Compound; Space group; Method; Remark; Formation energy [eV per atom]
HfTe; P-6m2; r²SCAN+SOC; doubtful: it includes the strain energy of another functional's geometry; -0.8